At the r2SCAN+D3(BJ) level, In3PAs2 (Imm2) shows a bulk modulus of 63 GPa.